First-principles data

crystal; symmetry; functional; result
BaBi₃O₅Cl; Cm; DFT-HSE06; "calculated smallest direct gap 3.07 eV; ρ_calc 7.08 g/cm3; energy above the convex hull of competing phases 117 meV per atom"
Li₃Sc₃Te₂O₁₂; P1; DFT-HSE06; calculated smallest direct gap 5.58 eV
FeCl₃·2H₂O; C2/m; r2SCAN+rVV10; calculated smallest direct gap 1.40 eV
potassium metasilicate (K₂SiO₃); C2/m; r2SCAN+rVV10; calculated smallest direct gap 5.02 eV